Crystal  Space group  Theory  Remark  Highest optical phonon frequency at Γ [cm⁻¹]
monoclinic SrY2Se4  P2/m  PET-OMAD-S (machine-learned potential)  without LO-TO splitting  217
tetragonal NbAu  P4/mmm  GGA-PBEsol  without LO-TO splitting  188
rhombohedral Ga4NAs2Bi  R3m  PET-OMat-S (machine-learned potential)  without LO-TO splitting  579
Sn5Pb4Si3  P3m1  PET-OMat-S (machine-learned potential)  without LO-TO splitting  294
trigonal Ga2Al4N5As  P3m1  PET-OMat-S (machine-learned potential)  without LO-TO splitting  774
monoclinic Au3Cd2AsO6  C2/m  MACE-MPA-0 (machine-learned potential)  without LO-TO splitting  564
tetragonal In4AlP3Bi2  I-4m2  GGA-PBEsol  without LO-TO splitting  311
trigonal Mg2TiS4  P-3m1  MACE-MPA-0 (machine-learned potential)  without LO-TO splitting  410